DFT results

- Li2Mg3Si2 (space group R-3m): r2SCAN+rVV10 volume 17.7 A^3/atom
- xanthiosite (Ni₃(AsO₄)₂), (011) facet, on: anion: r2SCAN+U E_ads(H) on an anion -0.15 eV
- tetragonal ThCr₂Si₂C (space group P4/mmm): r2SCAN+rVV10 (remark: the magnetic order is undecided) maximum local magnetic moment 1.24 μB, volume magnetization μ0M 0.00 T, absolute spin polarisation at the Fermi level 0.00 %, energy of the lowest non-ferromagnetic order relative to the ferromagnetic state -1 meV per magnetic atom
- tetragonal FeSn₂ (space group I4/mcm), (101) facet: RPBE *COOH adsorption energy ΔE from RPBE -0.18 eV, *HCOO adsorption energy ΔE from RPBE -0.81 eV, ΔE_COOH* − ΔE_HCOO* calculated with RPBE 0.634 eV
- orthorhombic Cu₂MgSiSe₃S (space group Pmn2₁): r2SCAN+rVV10 volume 20.8 A^3/atom
- rhombohedral Y₂Rh₃Al (space group R3̄m), (112̄3) facet: r2SCAN+rVV10 surface energy per unit area 1.91 J/m^2
- rhombohedral La₄Ti₃O₁₂ (space group R3̄): DFT-r2SCAN formation energy from the elements -3.65 eV/atom
- chalcopyrite MgSiP₂ (space group I4̄2d), (102) facet: DFT-r2SCAN r2SCAN molecular adsorption energy of H₂ -0.13 eV